- free-standing (001) slab of tetragonal (P42/nmc) ZrO₂ with 6 cation layers, indices for (a, b, c) = (3.6, 3.6, 5.2) Å, 2 H₂O(ads) per 26 Å² on each side: one-shot HSE06 on r2SCAN+rVV10 orbitals and geometries (remark: not checked against measurements; the film left that phase as it relaxed, and what it became depends on the search) slab energy in excess of the bulk crystal and free H₂O at 0 K, divided by the total area of both surfaces -0.255 J m⁻², ΔE vs. bulk m-phase (P21/c) and free H₂O at 0 K 27.9 meV per cation
- a free-standing (100) film of 3 cation layers cut from tetragonal (P42/nmc) Hf0.5Zr0.5O2, indexed on a 3.6 × 3.6 × 5.2 Å cell, Hf and Zr in alternate planes, bare: LDA on r2SCAN+rVV10 geometries (remark: not checked against measurements; the film left that phase as it relaxed, and what it became depends on the search) surface excess energy per unit area relative to the parent crystal, averaged over both sides 1.679 J m⁻², ΔE vs. bulk monoclinic (P21/c) 1380.5 meV per cation, absolute value of the vacuum-level discontinuity across the film 0.10 eV
- freestanding (001)-oriented HfO₂ thin film 2 cation layers thick, cut from the ferroelectric orthorhombic Pca2_1 phase, polar axis ∥ c, H₂O coverage of 2 per 26 Å² cell on each face, face signs from as-cut P: PBEsol on r2SCAN+rVV10 geometries (remark: not checked against measurements; the film left that phase as it relaxed, and what it became depends on the search) slab energy in excess of the bulk crystal and free H₂O at 0 K, divided by the total area of both surfaces -0.251 J m⁻², ΔE vs. bulk m-phase (P21/c) and free H₂O at 0 K -145.5 meV per cation